PBEsol gives Y6PdPtZn4 intermetallic (Pmmm, orthorhombic) (superlattice with a 2 + 2 repeat) an E_f of -0.59 eV/atom. BEEF-vdW gives Zr3Ta3Ir2 (R32) a density of states N(E) averaged over approximately E_F ± 0.4 eV of 0.851 states/eV per atom. HSE06 predicts that ordered CaZn0.5Cd0.5P (P2/m, monoclinic) (superlattice with a 2 + 2 repeat) has a 50th-percentile optical transition energy of 4.174 eV. LDA predicts that ZrIr2Cu intermetallic (P4/mmm, tetragonal) has a computed band-gap energy of 0.00 eV. SevenNet-0 (machine-learned potential) predicts that Ga2Se2Te (I41md) has an E_f of -0.54 eV/atom. SevenNet-0 (machine-learned potential) gives Cu5Au5Sn2 (P21) (2 + 2 superlattice) a bulk modulus B of 111 GPa. PBEsol predicts that HfTiRhAu3 intermetallic (P4mm, tetragonal) (superlattice with a 1 + 1 repeat) has an atomic volume of 16.8 Å^3/atom. PBEsol gives MoCs2I3Br3 (P-3m1, trigonal) (superlattice with a 2 + 2 repeat) a magnetization M of 0.22 μ_B/atom. HSE06 predicts that zinc hafnium oxide (ZnHfO3) (R3c, rhombohedral) has an E_f of -2.81 eV/atom. PET-OMat-S (machine-learned potential) gives Ru2Co2Cu2AlGa (P4mm) (1 + 1 superlattice) an E_f of -0.01 eV/atom. PBEsol predicts that GeZrO3 (R3m, rhombohedral) has an E_f of -2.52 eV/atom. r2SCAN+SOC predicts that Hf2CTe (R3m, rhombohedral) has a density of states N(E) averaged over approximately E_F ± 0.4 eV of 0.170 states/eV per atom.